formula, symmetry, theory, electron-phonon coupling constant λ, electronic mean free path ℓ at 300 K [nm]
orthorhombic Ti3Ta, Cmcm, DFT-PBEsol, 0.979, 1.920